Computed values

BaYMn₄P₄ (space group P4/mmm) by r2SCAN -> closest Mn–P contact distance 2.38 Å, closest Y–P contact distance 3.08 Å, closest Ba–P contact distance 3.38 Å
LaI2F (space group R3m) by r²SCAN+rVV10 -> closest La–F contact distance 2.47 Å, closest La–I contact distance 3.33 Å
V₅P₆O₂₄Te (space group P1) by r²SCAN+U -> closest P–O contact distance 1.50 Å, closest V–O contact distance 1.94 Å, closest O–Te contact distance 2.10 Å
Cs₂HgTe₂ (space group I4/mmm) by r²SCAN+rVV10 -> closest Hg–Te contact distance 2.60 Å, closest Cs–Te contact distance 3.77 Å